{"formula": "Σ61 (954)[-111] symmetric tilt grain boundary in bcc Mo", "xc": "r2SCAN meta-GGA", "remark": "this method missed its lab check", "grain boundary energy per unit area [J/m2]": 1.51, "V_exc per unit area [angstrom]": 0.15}
{"formula": "Σ11 (7 7 10)/(1 1 14)[1-10] asymmetric tilt grain boundary in bcc W", "xc": "DFT (PBEsol)", "remark": "the same calculation in r2SCAN missed its lab check", "grain boundary energy per unit area [J/m2]": 2.652}